| compound | symmetry | system | functional | remark | result |
|---|---|---|---|---|---|
| one Au atom on defect-free freestanding single-layer 1T-SnS2 | - | - | RPBE on r2SCAN+rVV10 geometries | the same calculation in r2SCAN+rVV10 missed its lab check | maximum binding energy over all sites, relative to the free atom (positive = bound) 0.86 eV; E_TS − E_free atom for penetration through the sheet 1.36 eV |
| In-site Ge with added H close to the a-HfO2/a-In2O3 interface | - | 3.1 Å deep in a-In2O3, measured from interface 1 | r2SCAN | one site in one model; this method missed its lab check | equilibrium O-H bond length, charge state +4 0.978 Å; harmonic-approximation O-H stretch wavenumber ν̃ at q = +4 3510 cm⁻¹; anharmonic O-H stretch LVM frequency, charge state +4 3278 cm⁻¹; harmonic O–²H stretching frequency, charge state +4 2556 cm⁻¹; anharmonic O-D LVM wavenumber, q = +4 2433 cm⁻¹ |
| the reaction CH3OH* → CH3O* + H* on Ir(211) | - | - | optB88-vdW//rev-vdW-DF2 | the same calculation in rev-vdW-DF2 missed its lab check | reaction barrier measured from the adsorbed reactant 0.57 eV; apparent activation energy relative to the gas-phase reactant -0.36 eV |
| Y/Nb co-substituted Pca2₁ ZrO2 (Y on 6.25% of cation sites, Nb on 6.25% of cation sites) | - | (001)-oriented film at +2% biaxial strain, single Zr28Y2Nb2O64 special quasirandom structure | r2SCAN+rVV10 | - | ECN of Y 6.7; average bond length l_av of Y 2.282 Å; ECN of Zr 6.5; average bond length l_av of Zr 2.154 Å; ECN of Nb 5.9; average bond length l_av of Nb 2.030 Å |
| zinc-blende AlAs | F-43m | Al on As's site, in its lowest form at each charge | r2SCAN | not checked against measurements | (0/1-) level relative to the valence band maximum 0.98 eV; ∂(ε(0/-1) − E_VBM)/∂P 7 meV/GPa; pressure coefficient of the depth of the (0/-1) charge transition level below the conduction band edge -26 meV/GPa |
| gaseous InMe(OH)2 | - | name: dihydroxo(methyl)indium | r2SCAN-D4//ωB97X-D3(BJ) | not checked against measurements; an electronic state is unsure | ionization energy without geometry relaxation 9.98 eV |
| capacitor stack at 0 V (film: wurtzite AlN (0001), both electrodes: Zr (0001)) | - | 8 cation planes thick, hcp Zr strained to fit the film, single domain | RPBE on r2SCAN+rVV10 geometries | the same calculation in HSE06 missed its lab check; an electrode reconstructed; an interface reacted | electron barrier height for polarization directed away from the interface 1.87 eV; Schottky barrier for electrons Φ_Bn (P toward the contact) 2.33 eV; p-type Schottky barrier with polarisation pointing away from the interface 2.48 eV; p-type SBH (polarization into the interface) 2.02 eV |
| Mg/Mo co-substituted wurtzite GaN with cation-site fractions of 6.25% Mg and 2.08% Mo | - | zero stress, one Ga44Mg3MoN48 special quasirandom structure (SQS) | LDA | not checked against measurements | k_t^2 2.1 % |
| Y/Ta co-substituted Pca2₁ Hf0.5Zr0.5O2 (Y on 3.12% of cation sites, Ta on 3.12% of cation sites) | - | cell and ions relaxed to zero stress, single Hf15Zr15YTaO64 SQS cell, single-domain state, 1 along the long axis, 3 along P measured from the fluorite phase | r2SCAN | not checked against measurements | d33 -1.8 pm/V; d31 -4.3 pm/V; d32 -2.2 pm/V; d15 -3.7 pm/V; d24 7.6 pm/V; substrate-clamped piezoelectric response d33,f along c -3.66 pm/V |
| the reaction Al(CH3CH(CH3)O)I* → AlI* + CH3CH(CH3)O* on Al-terminated Al3Ti(110) | - | - | RPBE//rev-vdW-DF2 | the saddle has no imaginary mode on a rigid slab | reaction barrier measured from the adsorbed reactant 0.85 eV |
| molecular O2 trapped interstitially in an amorphous In/Ga/Zn oxide, In:Ga:Zn = 1:1:4 | - | site next to a void, relaxing at q = 0 to triplet O2 with one O–Zn bond of 2.38 Å and no metal bond on the other O | HISS | a learned potential made the glass; not checked against measurements, and a related check on crystals missed; one site in one model | effective U of the defect 0.28 eV |
| reaction GeH2I(g) + e⁻ → GeH2⁻(g) + I(g) | - | - | CCSD(T)//ωB97X-D3(BJ) | not checked against measurements | minimum energy thermochemically required for the reaction at 0 K 0.69 eV |
| gas-phase ion-pair formation e⁻ + BMe2(AsH3) → BMe2⁻ + AsH3⁺ + e⁻ | - | - | CCSD(T)//ωB97X-D3(BJ) | not checked against measurements; the neutral has a lower form | minimum energy thermochemically required for the reaction at 0 K 9.99 eV |
| clean C54-TiSi2(001) slab | - | surface Si atom (bonded to Si and 4 Ti, and to Si of the adsorbate; 0.2 Å above the adsorbate-free surface's top heavy atom) beside intact adsorbed SiH2(NEt2)2, 0.64 nm⁻² coverage | r2SCAN+rVV10 | the thin slab distorts; the surface is metastable, as it has a lower form; partly dissociated, with a bond stretched by over 18% | r(Si-Si) 2.55 Å; distance from Si to its nearest bonded Ti neighbour 2.67 Å; longest Si–Ti bond length 2.87 Å; d(Si_surf–Si_ads) 2.40 Å |
| wurtzite BeO | P63mc | N on O's site, charge -1 | HSE06 | - | nitrogen–beryllium distance for the 3 closest beryllium neighbors 1.59 Å; spring constant along the N–Be axis for each of the 3 nearest Be atoms 13.0 eV/Å²; 4th shortest N–Be interatomic distance 1.60 Å; spring constant along the line from nitrogen to the 4th closest beryllium atom 11.9 eV/Å² |
| gas-phase reaction ZnMe(StBu) → ZnMe(SH) + Me2C=CH2 | - | - | CCSD(T)//PBE0-D3(BJ) | not checked against measurements | ΔH(298 K) of reaction 67.4 kJ/mol |